Simulation summary

gas-phase reaction Se(SiMe3)2 → Se(SiMe3) + SiMe3; a collision-limit estimate on CCSD(T)//PBE0-D3(BJ) (remark: not checked against measurements); log10 k∞ (s⁻¹), upper bound, 200 °C: -18.9; log10 k∞ (s⁻¹), upper bound, 300 °C: -12.2; log10 k∞ (s⁻¹), upper bound, 400 °C: -7.5
clean Ge(111) 2×2 surface with Ge adatoms, reaction SiH3CH3(g) → SiH2CH3* + H* (dissociative adsorption; SiH2CH3 goes to the Ge rest atom and H to the Ge adatom) at an adatom and the nearest rest atom (bare Ge and bare Ge), lateral cell area of 1.66 nm²; r2SCAN+rVV10 (remark: not checked against measurements); energy of adsorption before reaction, with negative values for bound states: -0.28 eV; reaction energy ΔE, separated reactants → product: -0.97 eV
hydroxylated monoclinic HfO2(-111) surface (2.3 terminal OH/nm², 2.3 bridging OH/nm²), Cl atom (bonded to Hf of the surface) of reacted HCl (split into Cl (on Hf) and H (on O)), at a coverage of 0.76/nm²; PBEsol ΔSCF on r2SCAN+rVV10 geometries (remark: not checked against measurements; other products may be lower); Cl 2p3/2 core-level shift with respect to H-bound Cl in gaseous HCl: -4.45 eV
atomic N adsorbed on bare wurtzite ZnO(10-10), surface coverage 0.75 /nm²; rev-vdW-DF2//r2SCAN+rVV10 (remark: not checked against measurements; a bond of the surface opens); E_slab+ads − E_slab − E_ads,free: -2.36 eV; E_ads (vs. ½ N2): 2.79 eV